Simulation summary

According to r2SCAN+U, Co2FePaO6 [R3] has an abs(m_spin) on Co (SOC) of 2.54 μB, an abs(m_spin) on Fe (SOC) of 3.99 μB and a total spin moment (SOC included) of 4.99 μB per formula unit. At the r2SCAN+U level, RbPuF4 [Pnma] shows an abs(m_spin) on Pu (SOC) of 4.23 μB. According to r2SCAN, orthorhombic FeSbTe [Pmn21] has an abs(m_spin) on Fe (SOC) of 1.55 μB. According to r2SCAN, rhombohedral Mg-Hf-Fe compound Mg2HfFe9 [R-3m] has an abs(m_spin) on Mg (SOC) of 0.16 μB, an abs(m_spin) on Hf (SOC) of 0.49 μB and a total spin moment (SOC included) of 21.47 μB per formula unit.